First-principles data

Q: What does r2SCAN give for SrBiO3 (space group P21/c) (+3% biaxial strain in the (010) plane, other dimensions held)?
A: The median optical transition energy E_med is 3.676 eV, the strain energy is 20.84 meV atom⁻¹ and the average in-plane stress (tensile positive) is 7.037 GPa.

Q: What does r2SCAN give for Sn2CuBa (space group Cmcm)?
A: The density of electronic states g(E) within roughly 0.2 eV on either side of the Fermi level is 0.403 states/eV per atom, the shear modulus (VRH average) is 30.39 GPa, the Hill Young's modulus E_H is 76.01 GPa, the Hill-averaged Poisson ratio is 0.251, the isotropic aggregate V_P is 3.706 km/s and the speed of sound (shear waves, polycrystal) is 2.138 km/s.

Q: What does PET-MAD-S 1.6+D3(BJ) (machine-learned potential) give for CI4 (space group Fdd2)?
A: The mean atomic volume is 37.8 Å^3/atom.

Q: What does PBEsol give for ordered CsRbAgP0.5As0.5 (space group Pm)?
A: The ΔE_f is -0.34 eV/atom.